Simulation summary

GeS6SnZn2 (R3, No. 146) was studied in rev-vdW-DF2, where its average electron effective mass equals 0.11 m_e.